Computed values

* NiCoLa2O6 [#148], strained +1.2% in shear between [11-20] and [1-100]: DFT-r2SCAN (remark: without LO-TO splitting) top optical phonon 579 cm-1